DFT results

| Crystal | Space group | Case | experiment | Method | Result |
|---|---|---|---|---|---|
| Be31 C16 Mo1 | I-43m, cubic | - | - | r²SCAN | calculated Eg 0.00 eV |
| As1 K2 Na1 | P63/mmc, hexagonal | - | - | the study of doping limits (r2SCAN, against HSE06's band edges) | EF − EV at the p-type doping limit -0.32 eV; n-type Fermi-level limit below EC -0.80 eV |
| Zn2SnGeAs4 | I-4 | (100) surface | - | r²SCAN | E_surf 0.73 J/m2 |
| C1 In1 Zr3 | Pm-3m, cubic | - | - | r²SCAN | V/N 19.1 Å³ per atom |
| Li4 Mg4 Yb1(210) | I4/mmm, tetragonal | - | - | r²SCAN | E_surf 0.68 J/m2 |
| Ni4 Pt5(11-2) | C2/m, monoclinic | - | - | r²SCAN | work function φ 5.00 eV |
| In1 S1 | P63/mmc, hexagonal | - | In1 S1 (Pnnm): formation enthalpy -33.6 kcal/mol (298 K, combustion calorimetry) | r2SCAN+rVV10 | enthalpy of formation -0.69 eV atom⁻¹ |
| ScBe2 | P6/mmm | - | - | r²SCAN | enthalpy of formation -0.05 eV atom⁻¹ |
| Bi3 C4 Ti7(001) | Immm, orthorhombic | - | - | PBEsol | E_surf 0.47 J/m2 |
| N12 Ni11 Y1 Zr36(001) | Pmm2, orthorhombic | ISPIN = 1 | - | r²SCAN | E_surf 1.91 J/m2 |
| Al1 Ca1 Si1 Y1 | Amm2, orthorhombic | - | - | PBEsol | net spin moment 0.00 μB per atom |
| Ca1 Hf2 O6 Sr1 | Pmc21, orthorhombic | - | - | r²SCAN | net spin moment 0.00 μB per atom |
| Y2CoOs3Si4 | P42/mcm | - | - | r²SCAN | net spin moment 0.00 μB per atom |
| Bi1 O3 Rb1 | Fd-3m, cubic | - | - | r²SCAN | shear elastic modulus 53 GPa; tensile modulus 134 GPa |
| HfSb2 | C2/m | - | - | r2SCAN+rVV10 | enthalpy of formation -0.36 eV atom⁻¹ |
| GaAl2Sb3 | Imm2 | - | - | r2SCAN+rVV10 | ρ 4.68 g/cm3; energy above the convex hull of competing phases 1 meV atom⁻¹; E_coh 3.38 eV atom⁻¹ |